DFT results

At the DFT-PBEsol level, Hf2ZrTiSe8 in I-4 (remark: doubtful: the gap is so narrow that the bands may be inverted) shows a hole conductivity effective mass (directional harmonic mean) of 0.297 m0.